Calculated properties

SevenNet-0 (machine-learned potential) predicts that TaNb2Co2Al7 (Cm, No. 8) has a shear modulus (Hill average) of 34.62 GPa, a Young's modulus (Hill average) of 96.75 GPa, a Poisson's ratio (Hill average) of 0.397, a longitudinal speed of sound in a polycrystal of 5.755 km/s, a transverse speed of sound in a polycrystal of 2.375 km/s and an elastic Debye temperature of 323.1 K.
DFT (LDA) predicts that ordered Hf0.5Zr0.5Fe2 (F-43m, No. 216) (ε_[001] = +1%, uniaxial) has a net magnetic moment of 0.69 μB per atom.